ωB97M-V/SMD//B3LYP-D4 with no outer waters gives aqueous [Ti(C3H4O3)(OH)2(H2O)2] (distorted octahedral, singlet, ligand bound by 1 alcohol O and 1 carboxyl O; ligand, in any protonation state: L-lactate) an IAO partial charge of Ti of 1.47 e, an intrinsic atomic orbital charge on the L-lactate ligand of -1.04 e, an average intrinsic atomic orbital (IAO) charge per OH ligand of -0.38 e, a mean IAO charge of the aqua ligands of 0.16 e and a max q_IAO(H) of 0.440 e. ωB97M-V/SMD//B3LYP-D4 with no outer waters gives aqueous [TiO(CHO2)(OH)(H2O)3] (distorted octahedral, singlet, ligand bound by 1 carboxyl O; ligand, in any protonation state: formate) an IAO partial charge of Ti of 1.38 e, an IAO charge on the CHO2 ligand of -0.59 e, a mean IAO charge of the aqua ligands of 0.12 e, an intrinsic atomic orbital (IAO) partial charge of the oxo ligand of -0.69 e, an IAO fragment charge of the hydroxido ligand of -0.45 e and a max q_IAO(H) of 0.442 e. ωB97M-V/SMD//B3LYP-D4 with no outer waters predicts that aqueous [TiF2(H2O)4]⁺ (octahedral, doublet) has an IAO partial charge of Ti of 1.47 e, an average IAO charge per F ligand of -0.59 e, a mean IAO charge of the aqua ligands of 0.18 e, a max q_IAO(H) of 0.443 e and an unpaired spin population on the Ti atom of 1.00.